[DD-PBE0 on HSE06 geometries] HfZrO4 in Pc, Co on Hf's site, polar orthorhombic phase, Hf and Zr in alternate (001) planes, charge 0, spin 5/2, about C1 symmetry, nucleus: Co with 6 O at 1.96 to 2.09 Å, part of the defect and with the most spin (remark: transition-metal guests' couplings missed their lab check; a lower, rearranged state exists; the orbital term is left out, and may be large): ⁵⁹Co Fermi contact coupling constant = -140 MHz, axial hyperfine interaction constant b for Co-59 (A∥ = a + 2b) = 34.2 MHz